Task: estimate the r2SCAN result for an O atom (bonded to 1 Ga and 3 Zn; 3.93 Å from the defect) at interstitial H (charge +1; as a hydroxyl; nearest metals Ga at 2.3 Å, Zn at 2.5 Å, Zn at 2.7 Å, In at 2.8 Å and In at 3.5 Å) in amorphous phase of InGaZnO4 (270 K/ps quench) (remark: not checked against measurements; a learned potential made the glass; includes a lasting rearrangement of the glass; without the cell's charged background, about 0.2 eV higher per unit of positive charge; with the core hole its sign may differ).
Answer: initial-state ΔBE(O 1s) vs. the O mean in the defect-free film 0.06 eV and initial-state O 1s core-level shift (CLS) from the same atom's binding energy in the pristine structure 0.13 eV